Simulation summary

We ran rev-vdW-DF2 on solid Ir(hfac)3 (molecular crystal, sp. gr. P21/c, Z(primitive) = 4, assumed isotypic with the Cr analogue) and found that its average iridium–oxygen bond length is 2.010 angstrom, its shortest intermolecular F···C distance is 2.98 angstrom, its shortest intermolecular d(F···F) is 2.74 angstrom, its shortest intermolecular F···H distance is 2.54 angstrom and its shortest intermolecular Ir···F distance is 3.98 angstrom.